Task: estimate the r2SCAN+U result for Ca3CoO6 (space group C2).
Answer: valence band edge splitting ΔE<sub>v</sub> between spin channels 0.12 eV and fully spin-polarised energy range at the bottom of the conduction band 0.80 eV

Q: What does r2SCAN meta-GGA give for orthorhombic K<sub>3</sub>AmSi<sub>2</sub>O<sub>7</sub> (space group Cmcm)?
A: The valence band edge splitting ΔE<sub>v</sub> between spin channels is 2.29 eV and the fully spin-polarised energy range at the bottom of the conduction band is 1.39 eV.

Task: estimate the r2SCAN+U result for Cr3W(PO4)6 (space group P1).
Answer: valence band edge splitting ΔE<sub>v</sub> between spin channels 0.48 eV and fully spin-polarised energy range at the bottom of the conduction band 1.92 eV

Q: What does r2SCAN meta-GGA give for Cu2U3S7 (space group P63)?
A: The valence band edge splitting ΔE<sub>v</sub> between spin channels is 0.21 eV and the fully spin-polarised energy range at the bottom of the conduction band is 0.68 eV.

Task: estimate the r2SCAN+rVV10 result for triclinic C<sub>24</sub>H<sub>24</sub>MnN<sub>2</sub>O<sub>8</sub> (space group P-1).
Answer: valence band edge splitting ΔE<sub>v</sub> between spin channels 1.77 eV and fully spin-polarised energy range at the bottom of the conduction band 0.01 eV

Task: estimate the r2SCAN+U result for trigonal SrMn(PO<sub>4</sub>)<sub>2</sub> (space group P-3).
Answer: valence band edge splitting ΔE<sub>v</sub> between spin channels 0.05 eV and fully spin-polarised energy range at the bottom of the conduction band 0.70 eV

Q: What does r2SCAN+U give for monoclinic MgFeCr<sub>4</sub>O<sub>8</sub> (space group Cm)?
A: The valence band edge splitting ΔE<sub>v</sub> between spin channels is 0.96 eV and the fully spin-polarised energy range at the bottom of the conduction band is 0.24 eV.

Task: estimate the r2SCAN meta-GGA result for orthorhombic Gd<sub>2</sub>TiO<sub>5</sub>.
Answer: valence band edge splitting ΔE<sub>v</sub> between spin channels 0.11 eV and fully spin-polarised energy range at the bottom of the conduction band 0.00 eV

Q: What does r2SCAN+rVV10 give for Tl3GdI6 (space group C2)?
A: The valence band edge splitting ΔE<sub>v</sub> between spin channels is 0.05 eV and the fully spin-polarised energy range at the bottom of the conduction band is 0.78 eV.

Task: estimate the r2SCAN meta-GGA result for Ca3Ce2PuN6 (space group C2/m).
Answer: valence band edge splitting ΔE<sub>v</sub> between spin channels 0.84 eV and fully spin-polarised energy range at the bottom of the conduction band 0.14 eV

Task: estimate the r2SCAN+U result for tetragonal LaFeO<sub>4</sub> (space group I4<sub>1</sub>/amd).
Answer: valence band edge splitting ΔE<sub>v</sub> between spin channels 1.05 eV and fully spin-polarised energy range at the bottom of the conduction band 1.01 eV

Q: What does r2SCAN+U give for monoclinic barium cerium niobate (space group C2/m)?
A: The valence band edge splitting ΔE<sub>v</sub> between spin channels is 3.09 eV and the fully spin-polarised energy range at the bottom of the conduction band is 0.06 eV.

Q: What does r2SCAN+rVV10 give for C6H18Cl2CoN18O4 (space group P1)?
A: The valence band edge splitting ΔE<sub>v</sub> between spin channels is 0.62 eV and the fully spin-polarised energy range at the bottom of the conduction band is 1.04 eV.

Task: estimate the r2SCAN+rVV10 result for C12H10Co2O11S2 (space group C2/c).
Answer: valence band edge splitting ΔE<sub>v</sub> between spin channels 0.60 eV and fully spin-polarised energy range at the bottom of the conduction band 0.24 eV

Task: estimate the r2SCAN+U result for YUF6 (space group Fm-3m).
Answer: valence band edge splitting ΔE<sub>v</sub> between spin channels 6.08 eV and fully spin-polarised energy range at the bottom of the conduction band 0.12 eV

Task: estimate the r2SCAN+U+rVV10 result for trigonal NiFe<sub>2</sub>I<sub>6</sub>Br<sub>2</sub> (space group P-3).
Answer: valence band edge splitting ΔE<sub>v</sub> between spin channels 0.24 eV and fully spin-polarised energy range at the bottom of the conduction band 0.48 eV

Q: What does r2SCAN meta-GGA give for trigonal Eu<sub>3</sub>ZnNb<sub>2</sub>O<sub>9</sub> (space group P-3m1)?
A: The valence band edge splitting ΔE<sub>v</sub> between spin channels is 3.00 eV and the fully spin-polarised energy range at the bottom of the conduction band is 0.17 eV.

Q: What does r2SCAN meta-GGA give for cubic CuCr<sub>4</sub>VSe<sub>8</sub> (space group F-43m)?
A: The valence band edge splitting ΔE<sub>v</sub> between spin channels is 0.34 eV and the fully spin-polarised energy range at the bottom of the conduction band is 0.95 eV.

Q: What does r2SCAN+U give for monoclinic CsTl<sub>2</sub>NpCl<sub>6</sub> (space group P2<sub>1</sub>/c)?
A: The valence band edge splitting ΔE<sub>v</sub> between spin channels is 1.53 eV and the fully spin-polarised energy range at the bottom of the conduction band is 0.21 eV.

Task: estimate the r2SCAN meta-GGA result for orthorhombic Na<sub>2</sub>Hg(HF<sub>2</sub>)F<sub>4</sub> (space group Pnnm).
Answer: valence band edge splitting ΔE<sub>v</sub> between spin channels 0.90 eV and fully spin-polarised energy range at the bottom of the conduction band 3.24 eV

Q: What does r2SCAN+U give for tetragonal Gd<sub>2</sub>W<sub>2</sub>O<sub>7</sub> (space group I4<sub>1</sub>/a)?
A: The valence band edge splitting ΔE<sub>v</sub> between spin channels is 2.80 eV and the fully spin-polarised energy range at the bottom of the conduction band is 0.97 eV.

Q: What does r2SCAN meta-GGA give for tetragonal Tl<sub>3</sub>ReClF<sub>6</sub> (space group P4/mbm)?
A: The valence band edge splitting ΔE<sub>v</sub> between spin channels is 1.22 eV and the fully spin-polarised energy range at the bottom of the conduction band is 0.04 eV.

Q: What does r2SCAN+U give for triclinic BaFeSn<sub>2</sub>F<sub>8</sub> (space group P-1)?
A: The valence band edge splitting ΔE<sub>v</sub> between spin channels is 0.61 eV and the fully spin-polarised energy range at the bottom of the conduction band is 0.05 eV.

Task: estimate the r2SCAN meta-GGA result for orthorhombic LiEuBS<sub>3</sub> (space group Pnma).
Answer: valence band edge splitting ΔE<sub>v</sub> between spin channels 2.07 eV and fully spin-polarised energy range at the bottom of the conduction band 0.22 eV

Task: estimate the r2SCAN meta-GGA result for trigonal MgPaUO<sub>6</sub> (space group P-31c).
Answer: valence band edge splitting ΔE<sub>v</sub> between spin channels 1.53 eV and fully spin-polarised energy range at the bottom of the conduction band 0.01 eV

Q: What does r2SCAN+U give for orthorhombic Rb<sub>3</sub>U<sub>2</sub>O<sub>7</sub> (space group Cmcm)?
A: The valence band edge splitting ΔE<sub>v</sub> between spin channels is 0.86 eV and the fully spin-polarised energy range at the bottom of the conduction band is 0.04 eV.

Task: estimate the r2SCAN+U+rVV10 result for KCrVCl6 (space group P-31c).
Answer: valence band edge splitting ΔE<sub>v</sub> between spin channels 2.30 eV and fully spin-polarised energy range at the bottom of the conduction band 1.39 eV

Q: What does r2SCAN+U give for monoclinic Sr<sub>3</sub>NiInO<sub>6</sub> (space group P2<sub>1</sub>/c)?
A: The valence band edge splitting ΔE<sub>v</sub> between spin channels is 0.69 eV and the fully spin-polarised energy range at the bottom of the conduction band is 1.56 eV.

Task: estimate the r2SCAN+U result for triclinic Fr<sub>2</sub>CuCr<sub>4</sub>O<sub>14</sub>·2H<sub>2</sub>O (space group P-1).
Answer: valence band edge splitting ΔE<sub>v</sub> between spin channels 0.05 eV and fully spin-polarised energy range at the bottom of the conduction band 0.35 eV

Q: What does r2SCAN+U give for triclinic CsWH<sub>2</sub>F<sub>8</sub> (space group P-1)?
A: The valence band edge splitting ΔE<sub>v</sub> between spin channels is 3.50 eV and the fully spin-polarised energy range at the bottom of the conduction band is 0.52 eV.

Task: estimate the r2SCAN+U result for monoclinic MgUF<sub>5</sub> (space group C2/c).
Answer: valence band edge splitting ΔE<sub>v</sub> between spin channels 5.69 eV and fully spin-polarised energy range at the bottom of the conduction band 0.14 eV

Task: estimate the r2SCAN+U result for orthorhombic Li<sub>5</sub>NiF<sub>8</sub> (space group Cmmm).
Answer: valence band edge splitting ΔE<sub>v</sub> between spin channels 0.83 eV and fully spin-polarised energy range at the bottom of the conduction band 1.49 eV